With LDA+U, we obtain for the (100) surface of monoclinic NiNaO₂ (10.0 Å thin film) an ionization energy of 6.52 eV.